First-principles data

Calculations on V_S in AgZn₃GaS₅ (space group P1) (at (0.1, 0.13, 0.4), Wyckoff 1a) with r2SCAN with HSE06 band edges (remark: further charges may be stable) yield a transition level ε(0/+2) measured from the VBM of 0.99 eV, a transition level ε(0/+2) measured down from the CBM of 1.86 eV, a transition level ε(−2/0) measured from the VBM of 2.54 eV and a transition level ε(−2/0) measured down from the CBM of 0.31 eV.

With HSE06, we obtain for K on Ba's site in Ba3SrSb2O9 (space group P-1) (site 2i at 0.36 0.68 0.6) (remark: further charges may be stable) a transition level ε(0/+1) measured from the VBM of 0.48 eV, a transition level ε(0/+1) measured down from the CBM of 4.64 eV, a transition level ε(−1/0) measured from the VBM of 0.73 eV and a transition level ε(−1/0) measured down from the CBM of 4.40 eV.

Calculations on S on As's site in Ca4As3 (space group Pbam) (site 8i at 0.16 0.18 0.23) with HSE06 (remark: further charges may be stable) yield a transition level ε(0/+1) measured from the VBM of 1.04 eV and a transition level ε(0/+1) measured down from the CBM of 0.08 eV.

Calculations on V_Ge in chalcopyrite-type ZnGeP₂ with HSE06 (remark: further charges may be stable) yield a transition level ε(−4/−2) measured from the VBM of 1.87 eV and a transition level ε(−4/−2) measured down from the CBM of 0.01 eV.

With HSE06, we obtain for Hf on Tb's site in Tb2S3 (space group Pnma) (site 4c at 0.01 0.25 0.19) (remark: 4f levels left out) a transition level ε(0/+1) measured from the VBM of 1.30 eV and a transition level ε(0/+1) measured down from the CBM of 0.02 eV.

With r2SCAN+rVV10 with HSE06 band edges, we obtain for V_N in C₆H₆N₄O₃Pb (space group P1̄) (2i site at (0.32, 0.63, 0.91)) (remark: further charges may be stable; Its formation energy is below zero at every Fermi level, so either the crystal takes up this defect in bulk, or a competing phase that would limit it isn't listed) a transition level ε(0/+1) measured from the VBM of 2.51 eV and a transition level ε(0/+1) measured down from the CBM of 1.08 eV.

Calculations on Hgᵢ in HgCdO₂ (space group R3̄m) with r2SCAN with HSE06 band edges (remark: further charges may be stable) yield a transition level ε(0/+2) measured from the VBM of 1.19 eV and a transition level ε(0/+2) measured down from the CBM of 0.72 eV.

With HSE06, we obtain for S vacancy in LaS2 (space group Pnma) (site 4c at 0.39 0.25 0.14) a transition level ε(0/+2) measured from the VBM of 0.41 eV and a transition level ε(0/+2) measured down from the CBM of 0.90 eV.

Calculations on Ga on In's site next to N on O's site in bixbyite In2O3 (space group Ia-3) with PBE0 yield a transition level ε(+2/+3) measured from the VBM of 1.59 eV, a transition level ε(+1/+2) measured from the VBM of 2.31 eV, a transition level ε(0/+1) measured from the VBM of 2.33 eV and a transition level ε(−1/0) measured from the VBM of 2.44 eV.

With HSE06, we obtain for V_Ta in lithiowodginite (LiTa₃O₈) (on the 8f position with (x, y, z) = (0.24, 0.09, 0.75)) a transition level ε(+2/+3) measured from the VBM of 0.96 eV, a transition level ε(+2/+3) measured down from the CBM of 4.02 eV, a transition level ε(−1/0) measured from the VBM of 2.11 eV, a transition level ε(−1/0) measured down from the CBM of 2.87 eV, a transition level ε(−2/−1) measured from the VBM of 2.32 eV and a transition level ε(−2/−1) measured down from the CBM of 2.66 eV.

With HSE06, we obtain for interstitial Bi in Bi10Mo3O24 (space group C2) (remark: further charges may be stable) a transition level ε(+3/+5) measured from the VBM of 0.45 eV, a transition level ε(+3/+5) measured down from the CBM of 3.36 eV, a transition level ε(+1/+3) measured from the VBM of 2.36 eV, a transition level ε(+1/+3) measured down from the CBM of 1.46 eV, a transition level ε(−1/+1) measured from the VBM of 2.71 eV and a transition level ε(−1/+1) measured down from the CBM of 1.11 eV.

With r2SCAN with HSE06 band edges, we obtain for Al_Si in stannite Cu₂ZnSiS₄ (space group I4̄2m) a transition level ε(−1/0) measured from the VBM of 0.15 eV and a transition level ε(−1/0) measured down from the CBM of 2.39 eV.

With DD-RSH-CAM, we obtain for V_S in Hg₃CdS₄ (space group Pmn2₁) (at (0, 0.83, 0.13), Wyckoff 2a) (remark: further charges may be stable) a transition level ε(0/+2) measured from the VBM of 1.01 eV and a transition level ε(0/+2) measured down from the CBM of 0.11 eV.

Calculations on the Fᵢ-Si_Hf associate in monoclinic HfO₂ with PBE0 (remark: Si_Hf–F_i(+2) can rearrange into a lower defect; the host may rearrange around Si_Hf–F_i(0); Si_Hf–F_i can rearrange into a lower defect; the host may rearrange around Si_Hf–F_i(+2)) yield a transition level ε(0/+2) measured from the VBM of 0.70 eV.

With r²SCAN, we obtain for the Se_Si-Pt_Si associate in Si-I a transition level ε(+1/+2) measured from the VBM of 0.12 eV and a transition level ε(0/+1) measured from the VBM of 0.50 eV.

With HSE06, we obtain for V_Cd in MgCd₂Te₃ (space group Cc) (at (0.0, 0.25, 0.5), Wyckoff 4a) (remark: further charges may be stable) a transition level ε(0/+2) measured from the VBM of 0.40 eV, a transition level ε(0/+2) measured down from the CBM of 1.75 eV, a transition level ε(−2/0) measured from the VBM of 0.77 eV and a transition level ε(−2/0) measured down from the CBM of 1.38 eV.

With r2SCAN with HSE06 band edges, we obtain for Hᵢ in schafarzikite-type MgSb₂O₄ a transition level ε(−1/+1) measured from the VBM of 2.69 eV and a transition level ε(−1/+1) measured down from the CBM of 0.73 eV.

With DD-RSH-CAM, we obtain for V_Nb in double perovskite Ba₂TmNbO₆ (remark: 4f levels left out) a transition level ε(−1/+3) measured from the VBM of 2.43 eV, a transition level ε(−1/+3) measured down from the CBM of 3.20 eV, a transition level ε(−5/−1) measured from the VBM of 2.80 eV and a transition level ε(−5/−1) measured down from the CBM of 2.82 eV.

With r2SCAN+rVV10 with HSE06 band edges, we obtain for Ge_P in Sr₂AlGeP (space group P2₁/m) a transition level ε(−1/0) measured from the VBM of 0.50 eV and a transition level ε(−1/0) measured down from the CBM of 0.18 eV.

With HSE06, we obtain for P_C in Be₂C (space group Fm3̄m) a transition level ε(0/+1) measured from the VBM of 1.89 eV and a transition level ε(0/+1) measured down from the CBM of 0.02 eV.

With HSE06, we obtain for O_P in Mg₂SnSiP₄ (space group I4̄) a transition level ε(0/+1) measured from the VBM of 1.01 eV, a transition level ε(0/+1) measured down from the CBM of 1.33 eV, a transition level ε(−1/0) measured from the VBM of 1.28 eV and a transition level ε(−1/0) measured down from the CBM of 1.06 eV.

With HSE06, we obtain for Sm_Zn in MgZn₃Se₄ (space group P4̄3m) (remark: 4f levels left out) a transition level ε(0/+1) measured from the VBM of 2.61 eV and a transition level ε(0/+1) measured down from the CBM of 0.03 eV.

With r2SCAN with HSE06 band edges, we obtain for F_O in Zn₃O(SO₄)₂ (space group P2₁/m) (on the 2e position, fractional coordinates 0.13, 0.25, 0.01) a transition level ε(−1/+1) measured from the VBM of 4.23 eV and a transition level ε(−1/+1) measured down from the CBM of 1.39 eV.

With r2SCAN with HSE06 band edges, we obtain for Al on C's site in MgB12C2 (space group Imma) a transition level ε(+2/+3) measured from the VBM of 0.45 eV, a transition level ε(+2/+3) measured down from the CBM of 2.49 eV, a transition level ε(+1/+2) measured from the VBM of 0.78 eV and a transition level ε(+1/+2) measured down from the CBM of 2.16 eV.

With HSE06, we obtain for Al on Mg's site in MgBeSn2P4 (space group I-4) a transition level ε(0/+1) measured from the VBM of 1.85 eV and a transition level ε(0/+1) measured down from the CBM of 0.03 eV.

With r2SCAN with HSE06 band edges, we obtain for Hᵢ in Zn₂GeSiN₄ (space group I4̄) a transition level ε(−1/+1) measured from the VBM of 3.30 eV and a transition level ε(−1/+1) measured down from the CBM of 0.71 eV.

With HSE06, we obtain for O vacancy in Al2SiO5 (space group Pnnm) (site 4g at 0.08 0.14 0) (remark: further charges may be stable) a transition level ε(0/+2) measured from the VBM of 3.39 eV and a transition level ε(0/+2) measured down from the CBM of 3.43 eV.

Calculations on Sb on Ge's site next to a vacancy of Ge in rutile GeO2 (space group P42/mnm) with HSE06 (remark: the host may rearrange around Sb_Ge–v_Ge(+3); a lower state of Sb_Ge–v_Ge(+3) may be missing; the host may rearrange around Sb_Ge–v_Ge(+1)) yield a transition level ε(+1/+3) measured from the VBM of 0.43 eV and a transition level ε(+1/+3) measured down from the CBM of 3.31 eV.

With HSE06, we obtain for Baᵢ in hexagonal antiperovskite Ba₃SbN (space group P6₃/mmc) (remark: further charges may be stable) a transition level ε(+1/+2) measured from the VBM of 0.73 eV and a transition level ε(+1/+2) measured down from the CBM of 0.70 eV.

Calculations on Si_Ga in CuPt-ordered InGaP₂ with DD-RSH-CAM yield a transition level ε(0/+1) measured from the VBM of 1.55 eV and a transition level ε(0/+1) measured down from the CBM of 0.01 eV.

With r2SCAN with HSE06 band edges, we obtain for Mg on Cu's site in Cu2InAlSe4 (space group I-42m) a transition level ε(0/+1) measured from the VBM of 1.16 eV and a transition level ε(0/+1) measured down from the CBM of 0.02 eV.

Calculations on interstitial C in Sc2CF2 (space group P-3m1) with r2SCAN+rVV10 with HSE06 band edges yield a transition level ε(+3/+4) measured from the VBM of 0.42 eV, a transition level ε(+3/+4) measured down from the CBM of 1.44 eV, a transition level ε(+2/+3) measured from the VBM of 0.64 eV, a transition level ε(+2/+3) measured down from the CBM of 1.21 eV, a transition level ε(+1/+2) measured from the VBM of 0.81 eV and a transition level ε(+1/+2) measured down from the CBM of 1.05 eV.